Computed values

| Crystal | Case | Functional | Remark | Hole capture cross section by direct multiphonon emission at 450 K for the defect in charge state 0 [cm²] |
|---|---|---|---|---|
| zincblende SiGe | Pd$_\text{Si}$ center, ordered-alloy cell, N↑ − N↓ equivalent to 1 μB with defect charge +1 and 0 μB with defect charge 0 | HSE06 + one-dimensional multiphonon theory | the same atoms are lower as another defect; the spin is unsure; from an extrapolated curve; such values missed their lab check badly, and real capture can be far faster | 3e-14 |